formula	system	theory	remark	result
rock-salt Al0.83Sc0.17N doped with 12.5 at.% In (cation basis)	σ = 0, single SQS configuration, Al34Sc8In6N48	LDA	not checked against measurements	a lattice parameter 4.185 Å
(Mg, H) co-doped anatase TiO2 (1 Mg_Ti + 2 H_i in 16 f.u.)	most stable arrangement identified, P1 cell fully relaxed at 0 GPa, ideal anatase axis convention with a ≤ b	LDA	not checked against measurements	unit cell parameter a 3.734 Å; unit-cell edge length b 3.739 Å; lattice constant c 9.527 Å; unit-cell volume per formula unit (V/Z) 33.25 Å^3; maximum lattice angle deviation from 90° 0.2 deg
planar-constrained hexagonal h-AlN with 12.5% of the cations replaced by Mg and 12.5% by Zr	σ = 0, single SQS configuration, Al36Mg6Zr6N48	LDA	not checked against measurements	a lattice parameter 3.367 Å; c 4.225 Å
AlN (wurtzite), Ga content 8.33% and La content 8.33% of cation sites	σ = 0, single SQS configuration, Al40Ga4La4N48	HSE06	not checked against measurements	a lattice parameter 3.182 Å; c 5.096 Å